First-principles data

## Ru, (101̄1) facet, 4.1 Å thin film
DFT-PBEsol results
electronic DOS in a window of about ±0.2 eV centered on the Fermi energy: 1.123 states/eV per atom

## triclinic ordered Sr₀.₅Ca₂.₅IrO₆ (space group P1, triclinic)
DFT-r2SCAN results
net spin moment: 0.30 Bohr magnetons per atom

## Ti3Cu2Al4 (space group C2/m)
DFT-HSE06 results
electronic DOS in a window of about ±0.2 eV centered on the Fermi energy: 0.407 states/eV per atom

## orthorhombic SrCuO₂, Br(O) center (3-fold site), substitution level 1/16
DFT-r2SCAN results
electronic DOS in a window of about ±0.4 eV centered on the Fermi energy: 0.196 states/eV per atom

## Zn3In2Ge3N8 (space group Pm), neutral N vacancy (site 2 of 8), 32-atom cell, from the pure elements
DFT (LDA) results
remark: doubtful: it includes the strain energy of another functional's geometry
E_f: 3.32 eV

## cubic CdO₂, Liᵢ⁰ center, Cd-rich environment, 24 atoms per supercell
DFT-PBEsol results
E_f: -0.83 eV

## monoclinic ordered PbSnSe₀.₅Te₁.₅ (space group C2/m, monoclinic), (1 0 0) facet, 14.5 Å thin film
PET-MAD-S 1.6 (machine-learned potential) results
surface energy σ: 0.34 J m⁻²

## tetragonal PtCu₂ (space group I4₁/amd, tetragonal), (1 0 1) facet, 10.9 Å thin film
MS-PBEl results
remark: doubtful: it includes the strain energy of another functional's geometry
surface energy σ: 2.07 J m⁻²